DFT results

formula  symmetry  system  theory  remark  surface energy per unit area [J/m²]
CdZnSSe  R3m  (11-20) surface, 6.1 Å film  GGA-PBEsol  -  0.44
MoRu  P-6m2  (11-20) surface, 6.9 Å film  GGA-PBE  -  2.65
thenardite (Na2SO4)  Fddd  (001) surface, 9.3 Å film  PET-OMat-S (machine-learned potential)  -  0.32
HfTiGe2Si2  F222  (110) face, thickness t = 8.7 Å  MACE-MPA-0 (machine-learned potential)  -  1.82
InGaSb2  P3m1  (11-20) surface, 8.9 Å film  PET-MAD-S 1.6+D3(BJ) (machine-learned potential)  -  0.54
HfSiO4  Cmmm  (010) face, thickness t = 13.0 Å  GGA-PBE  doubtful: it includes the strain energy of another functional's geometry  1.17
Ni2GeSi  P2_1/m  (010) face, thickness t = 6.8 Å  PET-OMat-S (machine-learned potential)  -  1.50
WMo2Si6  C222  (001) face, thickness t = 19.9 Å  MS2  doubtful: it includes the strain energy of another functional's geometry  2.20
NiAs-type CrTe  -  (11-20) face, thickness t = 6.0 Å  SevenNet-0 (machine-learned potential)  -  0.52
NbAs2  C2/m  (100) face, thickness t = 8.1 Å  PET-MAD-S 1.6 (machine-learned potential)  -  1.47
huebnerite MnWO4  -  (001) face, thickness t = 5.0 Å  MACE-MPA-0 (machine-learned potential)  -  0.85
ZnSn2O5  Cmcm  (001) face, thickness t = 15.6 Å  rigid-ion Morse (force field)  -  2.00
GeZrO4  Cmmm  (100) surface, 13.2 Å film  GGA-PBEsol  doubtful: it includes the strain energy of another functional's geometry  0.91
Mn2Sb  P4/nmm  (100) face, thickness t = 3.9 Å  r²SCAN  not the ground state; doubtful: it includes the strain energy of another functional's geometry  0.71
PtPdGeSi  Pmn2_1  (100) face, thickness t = 3.6 Å  GGA-PBEsol  doubtful: it includes the strain energy of another functional's geometry  1.34
NbCo2SbS2  Pmn21  (100) surface, 7.2 Å film  GGA-PBE  doubtful: it includes the strain energy of another functional's geometry  -0.04